First-principles data

compound  case  functional  remark  result
hydroxylated α-cristobalite SiO2(101) (single silanols, 4.9 OH/nm²)  band of the bend of OH bonded to Si (the lower in wavenumber of 2 such; one mode per cell) at the reacting site after the step O-HfCl3* + tBuOH → O-HfCl2(OtBu)* + HCl (earlier: HfCl4 binds at O-H and loses Cl as HCl), slab model with a cell area of 1.6 nm²  r²SCAN+rVV10  not checked against measurements; the product may have lower forms  infrared band strength per cell for out-of-plane polarisation 92 km/mol
N substituting for O, with H added, near the a-HfO2/a-InGaZn4O7 interface  in the amorphous InGaZn4O7, 6.7 Å away from interface 1  HISS  one site in one model; a metastable level in HSE06; the glass itself may hold the carrier; the passivant doesn't stay bonded at the defect; includes a wider rearrangement of the stack; an unsure charge correction; its depth differs with its charge; the same calculation in HSE06 missed its lab check  E(+6/+5) − EV, with EV of amorphous InGaZn4O7 2.64 eV